| crystal | symmetry | theory | range-separation parameter of the model dielectric function [Å⁻¹] |
|---|---|---|---|
| In7SbAs8S32 | I-4 | a fit to the RPA's screening (on r2SCAN's bands) | 1.20 |
| monoclinic Cu2HfSe3 | C2/m | a fit to the RPA's screening (on r2SCAN's bands) | 1.29 |
| Mg2GeO4 | Imma | a fit to the RPA's screening (on r2SCAN's bands) | 1.44 |
| monoclinic ZrSe3 | P2_1/m | a fit to the RPA's screening (on r2SCAN's bands) | 1.27 |
| LuZn3N3 | P63/mmc | a fit to the RPA's screening (on r2SCAN's bands) | 1.42 |
| monoclinic Cu2ZnGeTeS3 | Cm | a fit to the RPA's screening (on r2SCAN's bands) | 1.25 |
| hexagonal Rb6HgS4 | P6_3mc | a fit to the RPA's screening (on r2SCAN's bands) | 1.16 |
| Rb2CaH4 | I4/mmm | a fit to the RPA's screening (on r2SCAN's bands) | 1.16 |
| tetragonal ScInS3 | I4_1md | a fit to the RPA's screening (on r2SCAN's bands) | 1.24 |
| orthorhombic Ba2ZnS3 | Pnma | a fit to the RPA's screening (on r2SCAN's bands) | 1.25 |
| monoclinic SnSe2 | P2_1/c | a fit to the RPA's screening (on r2SCAN's bands) | 1.12 |
| trigonal BiAlTeO6 | P312 | a fit to the RPA's screening (on r2SCAN's bands) | 1.38 |